| Compound | Symmetry | Case | Theory | Largest Ge–ligand distance in the first coordination shell [Å] | (010) out-of-plane strain [%] |
|---|---|---|---|---|---|
| Ge2SiN4 | P21/m, monoclinic | biaxially strained by -1.6% in the (010) plane | PBE | 1.860 | 0.789 |